Calculated properties

[r2SCAN meta-GGA] a-InGaZnO₄ at a low density of 5.24 g/cm³, O atom (bonded to 1 In, 1 Ga and 1 Zn; 2.56 Å from the defect) at an O vacancy holding one H (charge -1; as H on metal; the missing O was bonded to 1 In, 2 Ga and 1 Zn; nearest metals Zn at 1.6 Å, In at 2.0 Å, Ga at 2.3 Å, In at 3.2 Å and Ga at 3.4 Å) (remark: such values missed their lab check; a learned potential made the glass; it may ionize in a larger cell; metals trap two of the electrons, and in HSE06 such forms are almost never as stable as charge +1; the sign means little, as η is near 1): ¹⁷O quadrupole coupling constant (C_Q) = -4.99 MHz, quadrupole asymmetry parameter η = 0.93